DFT results

* diffusion of the Ir self-interstitial along the Σ3 (111)[1-10] symmetric tilt grain boundary in CsCl-type IrAl: RPBE (remark: not checked against measurements) ΔE_seg (reference: same defect in bulk IrAl, negative = segregation favored) -7.82 eV